r2SCAN with semicore states run on amorphous InGaZnO4 with a low mass density of 4.75 g cm⁻³, Zn atom (bonded to 4 O at 1.86 to 2.13 Å), pristine, quenched model 5 (remark: such values missed their lab check; a learned potential made the glass) finished: ⁶⁷Zn quadrupolar coupling constant C_Q = -41.0 MHz